{"compound": "(11-20) Sn2Zr surface", "space_group": "P6222", "method": "r²SCAN", "γ_surf [J m-2]": 1.18}
{"compound": "(110) zirconium monosilicide surface", "space_group": "I41/amd", "method": "r²SCAN", "γ_surf [J m-2]": 1.63}
{"compound": "(10-1) BaLa2O4 surface", "space_group": "P21/m", "method": "r²SCAN", "γ_surf [J m-2]": 0.44}
{"compound": "(011) AlAs2Cs2Li surface", "space_group": "Pmmn", "method": "r²SCAN+rVV10", "γ_surf [J m-2]": 0.34}
{"compound": "Mg2Cd5Sb2Te4", "space_group": "C2/c", "system": "(111) surface", "method": "r²SCAN+rVV10", "remark": "may be polar", "γ_surf [J m-2]": 0.47}
{"compound": "(110) B4LaW surface", "space_group": "Pbam", "method": "r²SCAN+rVV10", "γ_surf [J m-2]": 2.40}
{"compound": "(01-12) As5Ir7Se8Te3 surface", "space_group": "R3", "method": "r²SCAN+rVV10", "γ_surf [J m-2]": 1.24}
{"compound": "Li4Hg29Mn2Se32", "space_group": "Cm", "system": "(110) surface", "method": "r²SCAN+rVV10", "γ_surf [J m-2]": 0.43}
{"compound": "(11-20) ordered Ga0.5Al0.5Te surface", "space_group": "R3m", "method": "r²SCAN", "γ_surf [J m-2]": 0.57}
{"compound": "(111) MnO8Sn3 surface", "space_group": "P21/c", "method": "r²SCAN+rVV10", "γ_surf [J m-2]": 1.42}
{"compound": "(101) Na3NbS4 surface", "space_group": "P-421c", "method": "r²SCAN+rVV10", "remark": "may be polar", "γ_surf [J m-2]": 0.59}
{"compound": "(0001) B2Pd5 surface", "space_group": "P-3m1", "method": "r²SCAN", "γ_surf [J m-2]": 1.45}
{"compound": "(221) FeIr2Ti surface", "space_group": "Fm-3m", "method": "r²SCAN", "γ_surf [J m-2]": 2.27}
{"compound": "(111) AlCu surface", "space_group": "P213", "method": "r²SCAN", "γ_surf [J m-2]": 1.24}
{"compound": "(110) defect chalcopyrite cadmium thioaluminate surface", "method": "r²SCAN+rVV10", "γ_surf [J m-2]": 0.85}
{"compound": "(11-20) Ga15PbSb15Sn surface", "space_group": "R3m", "method": "r²SCAN+rVV10", "γ_surf [J m-2]": 0.67}
{"compound": "NdCo9Si4", "space_group": "I4/mcm", "system": "(100) surface", "method": "r²SCAN", "γ_surf [J m-2]": 2.30}
{"compound": "(001) FMg4N2Na2P4RbTh2 surface", "space_group": "I4/mmm", "method": "r²SCAN+rVV10", "γ_surf [J m-2]": 0.34}
{"compound": "(01-12) F24P7Pt2Sb surface", "space_group": "R3m", "method": "r²SCAN+rVV10", "γ_surf [J m-2]": 0.11}
{"compound": "ScVRu2", "space_group": "P4/mmm", "system": "(100) surface", "method": "r²SCAN", "γ_surf [J m-2]": 2.43}
{"compound": "(001) HfLi2Te3 surface", "space_group": "C2/m", "method": "r²SCAN+rVV10", "remark": "may be polar", "γ_surf [J m-2]": 0.81}
{"compound": "(101) Ni4O5Zn surface", "space_group": "C2/m", "method": "r²SCAN+U", "γ_surf [J m-2]": 1.07}
{"compound": "HfTa2Nb2W12Os2", "space_group": "C2/m", "system": "(100) surface", "method": "r²SCAN", "γ_surf [J m-2]": 3.15}
{"compound": "(211) zirconium diarsenide surface", "space_group": "I4/mcm", "method": "r²SCAN", "γ_surf [J m-2]": 1.26}
{"compound": "(111) MnP-type palladium monosilicide surface", "method": "r²SCAN+rVV10", "γ_surf [J m-2]": 1.54}
{"compound": "(001) Ni2ScZr2 surface", "space_group": "C2/m", "system": "no spin", "method": "r²SCAN", "γ_surf [J m-2]": 1.63}
{"compound": "(0001) B4Hf2N4Zr5 surface", "space_group": "R-3m", "method": "r²SCAN", "γ_surf [J m-2]": 2.06}
{"compound": "(10-14) BaSSbTh surface", "space_group": "R3m", "method": "r²SCAN+rVV10", "γ_surf [J m-2]": 0.65}
{"compound": "(20-1) thortveitite-type indium germanate surface", "space_group": "C2/m", "method": "r²SCAN", "γ_surf [J m-2]": 1.11}
{"compound": "(001) Ag47S24Sb surface", "space_group": "Amm2", "method": "r²SCAN", "γ_surf [J m-2]": 0.26}
{"compound": "(100) Ga2Mg29Te32 surface", "space_group": "P-42m", "method": "r²SCAN+rVV10", "γ_surf [J m-2]": 0.73}
{"compound": "(100) CuSbTe surface", "space_group": "C2/m", "method": "r²SCAN+rVV10", "γ_surf [J m-2]": 0.18}